| Formula | Symmetry | System | Functional | Remark | Result |
|---|---|---|---|---|---|
| cyclo[C(CH)CHCHCHCH]_ad + O_ad → cyclo[C(C)CHCHCHCH]_ad + OH_ad on the (0001) surface of Ru | - | - | r2SCAN+rVV10//rev-vdW-DF2 | the same calculation in rev-vdW-DF2 missed its lab check | activation energy E_a (reference: reactants adsorbed separately) 1.58 eV |
| amorphous indium gallium zinc oxide with an atomic ratio of In:Ga:Zn = 2:2:1 | - | Ga atom (bonded to 4 O at 1.80 to 1.88 Å) (the lower in coupling of 2 such), defect-free, quenched sample 6 | HSE06 on r2SCAN geometries | such values missed their lab check; a learned potential made the glass | C_Q(⁷¹Ga) 15.6 MHz |
| amorphous indium gallium zinc oxide with an atomic ratio of In:Ga:Zn = 3:1:1 | - | O atom (bonded to 2 In, 1 Ga and 1 Zn; 3.97 Å from the defect) at interstitial H (charge -1; as a hydroxyl; nearest metals In at 2.6 Å, In at 2.6 Å, In at 3.2 Å, Ga at 3.3 Å and Zn at 3.7 Å) | HSE06 on r2SCAN geometries | such values missed their lab check; a learned potential made the glass; metals trap two of the electrons, and in HSE06 such forms are almost never as stable as charge +1; the sign means little, as η is near 1 | oxygen-17 quadrupolar coupling C_Q -2.02 MHz |
| zincblende boron monophosphide | - | Ta atom occupying a B lattice site, charge +2, Ta relaxed off the site | HSE06 (partly with r2SCAN force constants) + T-matrix | not checked against measurements; from a small supercell, whose images affect the defect strongly | resonance frequency for phonon scattering 3.1 THz |
| reaction Rh(acac)3* + H* → Rh(acac)2* + Hacac* on Al/Rh-terminated RhAl(110) | - | Hacac: acetylacetone (enol), acac: acetylacetonate | harmonic transition-state theory on optB88-vdW//rev-vdW-DF2 | the same calculation in rev-vdW-DF2 missed its lab check on barriers; a lower path, on which other bonds change too, may exist; only an estimate, as no saddle converged | lg(k_f/s⁻¹) at 200 °C, site-normalised, unit coverages 6.3; lg(k_f/s⁻¹) at 300 °C, site-normalised, unit coverages 7.6; lg(k_f/s⁻¹) at 400 °C, site-normalised, unit coverages 8.5; log10 of the reverse rate constant in s⁻¹ at 300 °C, per site at unit coverages -3.3 |
| iridium in place of an tantalum atom in amorphous Cu50Ta50 | - | mean over sites | DFT-r2SCAN | not checked against measurements; a learned potential made the glass; only 2 sites gave a value | formation energy of the substitutional atom, bulk Ir and Ta references -1.09 eV |
| gas-phase dissociative ionization e⁻ + tBuNH2 → (CH3)2CNH2⁺ + CH3 + 2 e⁻ | - | parent molecule: tert-butylamine | CCSD(T)//ωB97X-D3(BJ) | - | 0 K thermochemical threshold energy 8.77 eV |
| m-hafnium(IV) oxide | - | N atom occupying an O lattice site, charge +2, spin 1/2, on the O site with 3 Hf at a mean 2.08 Å, about C1 symmetry, nucleus: Hf with 7 O at 2.03 to 2.26 Å, 3.09 Å from the atom with the most spin | DD-PBE0 on HSE06 geometries | - | Voronoi atomic spin population ρ 0.010 electrons |
| a-TiO2 slab with 4.1 surface OH per nm² | - | MoOCl4 adsorbed, 1.46 nm² cell | transition-state theory on rev-vdW-DF2//r2SCAN+rVV10 | not checked against measurements; one patch of a glass that a learned potential made | Arrhenius parameter E_a of molecular desorption at 250 °C 0.86 eV; log10 of the molecular desorption rate constant in s⁻¹ at 150 °C 7.6; log10 of the molecular desorption rate constant in s⁻¹ at 250 °C 9.6; log10 of the molecular desorption rate constant in s⁻¹ at 350 °C 10.9; log10 of the molecular desorption rate constant in s⁻¹ at 450 °C 11.8 |
| alpha-quartz silicon(IV) oxide | P3221 | C–P defect pair (C_Si–P_Si), charge 0, spin 1/2, about C1 symmetry, nucleus: O with 2 Si at 1.60 Å, 2.89 Å from the atom with the most spin | DFT-HSE06 | this charge is never the stable one | ¹⁷O principal hyperfine coupling constant (smallest in magnitude) -17.8 MHz; principal component of A(¹⁷O) with the second-largest magnitude -17.8 MHz; ¹⁷O principal hyperfine coupling constant (largest in magnitude) -26.0 MHz; core contribution to the ¹⁷O Fermi contact term 1.55 MHz |
| w-aluminium nitride | - | Zr–vacancy defect pair (Zr_Al–V_Al), in the lowest form on its migration path | DFT-HSE06 | a rival form or path lies close; not checked against measurements | minimum principal component of the elastic dipole tensor, charge state -2, Fermi level at the valence band maximum (positive for expansion) -11.4 eV; intermediate principal value of the elastic dipole tensor (positive = expansive) for charge state -2, Fermi level at the VBM 28.3 eV; elastic dipole tensor, max. principal value (q = -2, E_F at VBM, > 0 for expansion) 30.9 eV |
| reaction Ni(acac)2(g) + 4 SiH2I2(g) → NiSi2(s) + 2 CH3C(O)CHCCH2(g) + 2 SiI2(g) + H2(g) + 2 H2O(g) + 4 HI(g) | - | acac: acetylacetonate | rev-vdW-DF2 | this method missed its lab check, putting depositions too far uphill | reaction energy without zero-point or thermal corrections 7.13 eV; Gibbs free energy of reaction at 200 °C and 1 bar partial pressure of each gas 2.37 eV; Gibbs free energy of reaction at 300 °C and 1 bar partial pressure of each gas 1.46 eV; Gibbs free energy of reaction at 400 °C and 1 bar partial pressure of each gas 0.55 eV |